Calculated properties

Fe$_{3}$SiZr$_{2}$ (P6$_{3}$/mmc), As at infinite dilution
functional: DFT-r2SCAN
remark: it replaces Si; with a chemical potential of -1.6 eV for the replaced atom
solution energy relative to the elemental solute: -1.53 eV

GaPtTh (P$\bar{6}$2m), Al at infinite dilution
functional: DFT-r2SCAN
remark: it replaces Ga; with a chemical potential of -0.79 eV for the replaced atom
solution energy relative to the elemental solute: -0.87 eV

AlB2-type MgB2 (P6/mmm), dilute Ca solute on Mg's site
functional: DFT-r2SCAN
remark: with a chemical potential of -0.22 eV for the replaced atom
solution energy relative to the elemental solute: 0.11 eV

fcc metallic silver, Ti at infinite dilution
functional: DFT-r2SCAN
remark: it replaces Ag
solution energy relative to the elemental solute: 0.63 eV
ΔH$_{soln}$ (at solute saturation): 0.74 eV
solute-induced volume change: 0.3 Å³ per solute atom
solute magnetic moment: 1.3 Bohr magnetons
vacancy–solute binding energy at the most strongly binding neighbor site: -0.10 eV

Fe$_{2}$Sc$_{3}$Si$_{3}$ (Cmcm), dilute B$_\text{Si}$
functional: DFT-r2SCAN
remark: with a chemical potential of -1.07 eV for the replaced atom
solution energy relative to the elemental solute: -0.10 eV

MgPPd$_{5}$ (P4/mmm), Cu at infinite dilution
functional: DFT-r2SCAN
remark: it replaces Pd; with a chemical potential of -0.49 eV for the replaced atom
solution energy relative to the elemental solute: -0.12 eV

Li15Pd4 (I-43d), dilute Al solute
functional: DFT-r2SCAN
remark: it replaces Li; with a chemical potential of -0.05 eV for the replaced atom
solution energy relative to the elemental solute: -0.81 eV

B$_{4}$NbSc (Immm), Al at infinite dilution
functional: DFT-r2SCAN
remark: it replaces Nb; with a chemical potential of -2.84 eV for the replaced atom
solution energy relative to the elemental solute: -0.02 eV

L12 FeNi$_{3}$, La at infinite dilution
functional: DFT-r2SCAN
remark: it replaces Fe; with a chemical potential of -0.51 eV for the replaced atom
solution energy relative to the elemental solute: 1.72 eV

L12 titanium trialuminide (Pm$\bar{3}$m), Mn at infinite dilution
functional: DFT-r2SCAN
remark: it replaces Al; with a chemical potential of -0.22 eV for the replaced atom
solution energy relative to the elemental solute: -0.79 eV

Al$_{3}$Co$_{3}$Ga (R$\bar{3}$m), Cu at infinite dilution
functional: DFT-r2SCAN
remark: it replaces Co; with a chemical potential of -0.84 eV for the replaced atom
solution energy relative to the elemental solute: -0.21 eV

orthorhombic TiNiSi (Pnma), dilute Ga solute
functional: DFT-r2SCAN
remark: it replaces Si; with a chemical potential of -1.8 eV for the replaced atom
solution energy relative to the elemental solute: -0.65 eV

As$_{5}$BaNi$_{9}$ (P6$_{3}$/mmc), Al at infinite dilution
functional: DFT-r2SCAN
remark: it replaces As; with a chemical potential of -1.15 eV for the replaced atom
solution energy relative to the elemental solute: -0.93 eV

bismuth iridate (Fd$\bar{3}$m), Cu at infinite dilution
functional: DFT-r2SCAN
remark: it replaces Bi; with a chemical potential of -1.61 eV for the replaced atom
solution energy relative to the elemental solute: -1.01 eV

Ag$_{8}$Ca$_{3}$ (Im$\bar{3}$m), Si at infinite dilution
functional: DFT-r2SCAN
remark: it replaces Ag; with a chemical potential of -0.1 eV for the replaced atom
solution energy relative to the elemental solute: -0.13 eV

Heusler Co$_{2}$GaMn, Au at infinite dilution
functional: DFT-r2SCAN
remark: it replaces Co; with a chemical potential of -0.13 eV for the replaced atom
solution energy relative to the elemental solute: 0.01 eV

cubic dititanium carbide, Al at infinite dilution
functional: DFT-r2SCAN
remark: it replaces Ti; with a chemical potential of 0.0 eV for the replaced atom
solution energy relative to the elemental solute: 1.24 eV

CuPSiZr (P4/nmm), Bi at infinite dilution
functional: DFT-r2SCAN
remark: it replaces Si; with a chemical potential of 0.0 eV for the replaced atom
solution energy relative to the elemental solute: 2.18 eV

epsilon-Ag$_{3}$Sn, Ru at infinite dilution
functional: DFT-r2SCAN
remark: it replaces Ag; with a chemical potential of 0.0 eV for the replaced atom
solution energy relative to the elemental solute: 0.86 eV

L12 Ni$_{3}$Pt, Sn at infinite dilution
functional: DFT-r2SCAN
remark: it replaces Pt; with a chemical potential of -0.36 eV for the replaced atom
solution energy relative to the elemental solute: -0.27 eV

epsilon-Cu3Sn (Pmmn), dilute Ta solute
functional: DFT-r2SCAN
remark: it replaces Sn; with a chemical potential of 0.0 eV for the replaced atom
solution energy relative to the elemental solute: 1.07 eV

BFeW (Pnma), dilute O$_\text{B}$
functional: DFT-r2SCAN
remark: with a chemical potential of -0.95 eV for the replaced atom
solution energy relative to the elemental solute: 0.60 eV

In$_{3}$Te$_{4}$ (R$\bar{3}$m), Nb at infinite dilution
functional: r2SCAN+rVV10
remark: it replaces In; with a chemical potential of -0.52 eV for the replaced atom
solution energy relative to the elemental solute: 0.01 eV

hexagonal dinickel phosphide, Si at infinite dilution
functional: DFT-r2SCAN
remark: it replaces P; with a chemical potential of -0.6 eV for the replaced atom
solution energy relative to the elemental solute: -0.81 eV